- B2 TiRu, W<sub>Ru</sub> defect, substituted fraction x = 1/16: rMS-RPBEl electronic density of states near the Fermi level (within about 0.4 eV) 0.313 states/eV per atom